DFT results

In2GaAlSb4 (R3m), +3% biaxial strain in the (0001) plane / PET-OMat-S (machine-learned potential) / energy relative to the unstrained cell: 15.39 meV/atom / mean in-plane stress, positive in tension: 2.371 GPa
Zn5S4Se (R3m), -0.5% uniaxial strain along [1-100] / PET-OMat-S (machine-learned potential) / energy relative to the unstrained cell: 0.136 meV/atom / uniaxial stress, positive in tension: -0.429 GPa
zinc-blende indium(III) arsenide, -1.6% (001) biaxial strain / PET-OMAD-S+D3(BJ) (machine-learned potential) / energy relative to the unstrained cell: 3.183 meV/atom / mean in-plane stress, positive in tension: -1.161 GPa
tetragonal RbKMg2F6 (P4/mmm), -2.4% (001) biaxial strain / PBEsol / energy relative to the unstrained cell: 8.561 meV/atom / mean in-plane stress, positive in tension: -4.150 GPa
trigonal tellurium (P3_121), +1.5% biaxial strain in (10-10), no Poisson relaxation / SevenNet-0+D3(BJ) (machine-learned potential) (remark: doubtful) / energy relative to the unstrained cell: 5.004 meV/atom / mean in-plane stress, positive in tension: 1.637 GPa
orthorhombic Si8CGe7 (Amm2), +2% axial strain in the [100] direction / PET-MAD-S 1.6 (machine-learned potential) / energy relative to the unstrained cell: 3.181 meV/atom / uniaxial stress, positive in tension: 2.565 GPa
monoclinic In3Ga3As5Sb (Cm), +1.5% axial strain in the [010] direction / PBE / energy relative to the unstrained cell: 1.344 meV/atom / uniaxial stress, positive in tension: 1.113 GPa
Li6CdIn5 (P3m1), -2.4% biaxial strain in the (0001) plane / PBEsol / energy relative to the unstrained cell: 9.212 meV/atom / mean in-plane stress, positive in tension: -3.114 GPa
wurtzite InN (P63mc), -1.2% biaxial strain in the (0001) plane / PBE / energy relative to the unstrained cell: 3.641 meV/atom / mean in-plane stress, positive in tension: -2.962 GPa
trigonal CdHgSSe (P3m1), -1.6% axial strain in the [0001] direction / MACE-MPA-0 (machine-learned potential) / energy relative to the unstrained cell: 1.369 meV/atom / uniaxial stress, positive in tension: -0.941 GPa
cubic ruthenium(VIII) oxide (P-43n), +2.4% (111) biaxial strain / rev-vdW-DF2 / energy relative to the unstrained cell: 0.427 meV/atom / mean in-plane stress, positive in tension: 0.481 GPa
tetragonal SnPbSi2Ge4 (I-4), +2% biaxial strain in (001), no Poisson relaxation / LDA / energy relative to the unstrained cell: 8.873 meV/atom / mean in-plane stress, positive in tension: 2.748 GPa
Ni2PtPd (C2/m), -2% biaxial strain in the (001) plane / EAM (force field) / energy relative to the unstrained cell: 7.117 meV/atom / mean in-plane stress, positive in tension: -4.560 GPa
orthorhombic SrCaTiMnO6 (Pmmm), -0.75% (001) biaxial strain / PET-OMat-S (machine-learned potential) / energy relative to the unstrained cell: 1.373 meV/atom / mean in-plane stress, positive in tension: -2.554 GPa
tetragonal KNa3Ga6 (I4mm), +1.5% (001) biaxial strain / PET-MAD-S 1.6 (machine-learned potential) / energy relative to the unstrained cell: 2.746 meV/atom / mean in-plane stress, positive in tension: 1.187 GPa
rhombohedral TaV2MoSe6 (R3), +1.5% (0001) biaxial strain / SevenNet-0 (machine-learned potential) / energy relative to the unstrained cell: 1.836 meV/atom / mean in-plane stress, positive in tension: 0.958 GPa
orthorhombic SnGeO4 (Cmmm), +1% biaxial strain in (001), no Poisson relaxation / PBEsol / energy relative to the unstrained cell: 2.505 meV/atom / mean in-plane stress, positive in tension: 4.113 GPa
monoclinic MgZn5O6 (Cm), -1% axial strain in the [100] direction / MACE-MPA-0 (machine-learned potential) / energy relative to the unstrained cell: 0.435 meV/atom / uniaxial stress, positive in tension: -1.119 GPa
Al2PAs (P-4m2), +2.4% biaxial strain in the (001) plane / PET-MAD-S 1.6 (machine-learned potential) / energy relative to the unstrained cell: 8.722 meV/atom / mean in-plane stress, positive in tension: 2.599 GPa
cubic In4P3N (P-43m), -1.6% (001) biaxial strain / PBE / energy relative to the unstrained cell: 3.695 meV/atom / mean in-plane stress, positive in tension: -1.555 GPa
Rb2MgZnF6 (P4/mmm), +1.5% biaxial strain in the (001) plane / PBEsol / energy relative to the unstrained cell: 2.160 meV/atom
rhombohedral Co3NiGeSi3 (R3), +1% (0001) biaxial strain / PET-OMat-S (machine-learned potential) / energy relative to the unstrained cell: 2.365 meV/atom / mean in-plane stress, positive in tension: 3.279 GPa
orthorhombic Ba3AlAs3 (Cmce), +3% (001) biaxial strain / PET-OMAD-S+D3(BJ) (machine-learned potential) / energy relative to the unstrained cell: 14.45 meV/atom / mean in-plane stress, positive in tension: 2.361 GPa
cubic SnSi7 (P-43m), +1% axial strain in the [110] direction / PBEsol / energy relative to the unstrained cell: 0.895 meV/atom / uniaxial stress, positive in tension: 1.325 GPa
sinoite (disilicon dinitride oxide), -4.5% (001) biaxial strain / PBEsol / energy relative to the unstrained cell: 42.95 meV/atom / mean in-plane stress, positive in tension: -12.11 GPa
tetragonal CaCu2O2 (I4_1/amd), +1.6% axial strain in the [110] direction / PBE / energy relative to the unstrained cell: 0.235 meV/atom
TaNbN2 (Imm2), +2.4% biaxial strain in the (001) plane / PET-OMat-S (machine-learned potential) / energy relative to the unstrained cell: 27.87 meV/atom / mean in-plane stress, positive in tension: 16.12 GPa
cubic PrPt4In (F-43m), +0.5% (001) biaxial strain / MACE-MPA-0 (machine-learned potential) / energy relative to the unstrained cell: 0.492 meV/atom / mean in-plane stress, positive in tension: 0.816 GPa
tetragonal Li4CaN2 (I4_1/amd), +1.2% (001) biaxial strain / PBE+D3(BJ) / energy relative to the unstrained cell: 1.734 meV/atom / mean in-plane stress, positive in tension: 1.776 GPa
YSeH (P-6m2), -2.4% uniaxial strain along [11-20] / r2SCAN+rVV10 / energy relative to the unstrained cell: 5.227 meV/atom / uniaxial stress, positive in tension: -4.232 GPa
hexagonal Ca5ZnO6 (P-6m2), +3% biaxial strain in (0001), no Poisson relaxation / rigid-ion Morse (force field) / energy relative to the unstrained cell: 17.16 meV/atom / mean in-plane stress, positive in tension: 5.188 GPa
NdRh3C (Pm-3m), -0.75% biaxial strain in the (001) plane / r²SCAN / energy relative to the unstrained cell: 1.563 meV/atom / mean in-plane stress, positive in tension: -2.137 GPa